First-principles data

An N atom (in C7H13HfN2; bonded to 2 H and Hf; donating an H bond to N) of the adsorbed product of the step N-Hf(C5H5)(NMe2)2* + NH3 → N-Hf(C5H5)(NH2)(NMe2)* + HNMe2 (earlier: HfCp(NMe2)3 binds at N-H and loses NMe2 as HNMe2) on β-Si$_3$N$_4$(0001) surface with 6.0 NH$_2$ and 6.0 NH groups per nm² (at a coverage of 0.67/nm²) was studied in HSE06 ΔSCF on r²SCAN+rVV10 geometries (remark: its lab check passed, but had no case like this; the product may have lower forms), where its BE(N 1s) relative to E$_{vac}$ of the surface prior to adsorption (single-line experimental calibration) equals 401.39 eV and its N 1s CLS relative to the substrate component equals 0.96 eV.